Computed values

According to r2SCAN, Cu2Ge2Te3 [R-3m] has a mean atomic volume of 23.4 Å³ per atom.
According to PBEsol, sodium lutetium tungsten oxide (NaLuW2O8) [C2/c] has a mean atomic volume of 12.5 Å³ per atom.
According to r2SCANh, YHfO3F [P21/c] has a calculated min. direct gap of 5.88 eV, a bandgap calculated with spin–orbit coupling (SOC) of 5.88 eV, a D_calc of 7.27 g/cm3 and a formation energy with respect to competing phases of 35 meV atom⁻¹.
According to PBE0 with 10% exact exchange, sodium niobium technetium telluride (Na2Nb3Tc3Te6) [P-6] (share: 10) has a PBE0 band gap with 10% exact exchange of 0.82 eV.